Simulation summary

a V<sub>3</sub>Se<sub>4</sub>(110) slab in C2/m, no. 12 (t<sub>film</sub> = 12.8 Å) was studied in PBEsol+DMFT (remark: not the ground state), where its maximum long-time d-shell magnetic moment in the paramagnetic phase equals 2.231 μ_B and its maximum instantaneous local moment of a d shell equals 2.647 μ_B.